According to r2SCAN meta-GGA, tetragonal CsCdIn₂As₃ (111) (space group #131) (remark: perhaps lowered by a distortion) has a surface energy σ of 0.3 J/m2.
At the r2SCAN meta-GGA level, tetragonal KGaSe₂ (211) (space group #140) shows a surface energy σ of 0.3 J/m2.
According to r2SCAN meta-GGA, orthorhombic BaBeO₂ (010) (space group #64) has a surface energy σ of 0.5 J/m2.
According to r2SCAN meta-GGA, monoclinic Sr₆Ga₂O₈(NH₂)F (100) (space group #5) has a surface energy σ of 0.8 J/m2.
According to r2SCAN meta-GGA, monoclinic NaLi₆Pb₈Cl₂₄ (201̄) (space group #5) (remark: may be polar) has a surface energy σ of 0.1 J/m2.
At the r2SCAN meta-GGA level, orthorhombic La₂Ru₃Ge₅ (101) (space group #72) shows a surface energy σ of 1.2 J/m2.
At the r2SCAN meta-GGA level, rhombohedral PdAg (101̄7) (space group #166) shows a surface energy σ of 1.3 J/m2.
According to r2SCAN meta-GGA, the (102) surface of Ge (space group P43212) (remark: may be polar) has a surface energy σ of 0.9 J/m2. As measured, Ge (Fd-3m) has a surface energy of 1.06 J/m² ({111} implied).
At the r2SCAN meta-GGA level, post-perovskite MgSiO₃ (111) shows a surface energy σ of 1.1 J/m2.
According to r2SCAN meta-GGA, cubic NiGaSn (111) (space group #216) (non-spin-polarized) has a surface energy σ of 1.0 J/m2.
At the r2SCAN meta-GGA level, orthorhombic TiIrGe (112) (space group #62) shows a surface energy σ of 1.7 J/m2.
According to DFT (PBEsol), rhombohedral Ti₃C (0001) (space group #166) has a surface energy σ of 2.0 J/m2.
According to r2SCAN+rVV10, cubic In₂Ge₂O₇ (331) (remark: may be polar) has a surface energy σ of 1.8 J/m2.
According to r2SCAN+rVV10, hexagonal Ba₃HfSnSe₄S₃ (112̄1) (space group #173) has a surface energy σ of 0.6 J/m2.
At the DFT (PBEsol) level, orthorhombic Ti₅Ga₂ (012) (space group #74) shows a surface energy σ of 2.1 J/m2.
At the r2SCAN meta-GGA level, orthorhombic CaReB₄ (211) (space group #55) shows a surface energy σ of 2.2 J/m2.